{"compound": "B12SiC", "space_group": "R3m", "method": "PET-OMat-S (machine-learned potential)", "remark": "doubtful: the cell and its end members may not have kept one structure", "energy of mixing from B6C and B6Si in the R-3m structure [meV/atom]": -26.89}